{"formula": "bare NiSi(010), in the setting Pnma, whose b is the shortest axis", "case": "surface Si atom (bonded to 6 Ni, and to Zr of the adsorbate; 1.4 Å below the adsorbate-free surface's top heavy atom) beside intact adsorbed ZrCl4, coverage 0.89 per nm²", "xc": "r²SCAN+rVV10", "remark": "the thin slab distorts; the surface is metastable, as it has a lower form; a bond of the surface opens", "d_min(Si–Ni) [Å]": 2.33, "largest bonded Si–Ni distance [Å]": 2.47, "Si–Zr bond length to the adsorbate [Å]": 2.80}